| formula | space group | system | functional | remark | top zone-centre optical mode [cm^-1] |
|---|---|---|---|---|---|
| ordered Sn0.25Si0.75 | Imm2 | +1.6% axial strain in the [001] direction | GFN1-xTB (tight binding) | without LO-TO splitting | 453 |